r2SCAN+rVV10 predicts that bis(cyclopentadienyl)ruthenium adsorbed on bare NiSi(010), in the setting Pnma, whose b is the shortest axis (1.13 nm² cell) (remark: the adsorbed molecule has a nearly broken bond; the slab has a lower form) has a nearest-neighbour distance from the molecule's Ru to surface Si of 2.34 Å, a nearest-neighbour distance from the molecule's C to surface Si of 1.99 Å, a nearest-neighbour distance from the molecule's C to surface Ni of 2.31 Å, a maximum relative elongation of the molecule's Ru–C bonds on adsorption of 103 % and a net charge of the adsorbed molecule by Bader charge analysis of -0.76 e.